DFT results

- Ca₄Ag₄Bi₃Sb (space group Pm, No. 6): PBEsol atomic volume 25.2 Å3/atom
- TiSn₃S₅Se₃ (space group P1, No. 1), neutral Sn vacancy defect (VSn) (site 1 of 3), 24-atom cell, from the pure elements: HSE06+D3(BJ) (remark: doubtful: it includes the strain energy of another functional's geometry) formation energy 3.58 eV
- La₄Y₂C₃Se₃ (space group C2/m, No. 12): r2SCAN (remark: doubtful: the cell and its end members may not have kept one structure) E_mix (ref. Y₂CSe and La₂CSe, both R3̄m) 28.02 meV/atom
- BiSbSe₃ (space group Pmn2₁, No. 31), 2D sheet, 2 layers: SG4 CBM effective mass 0.18 m₀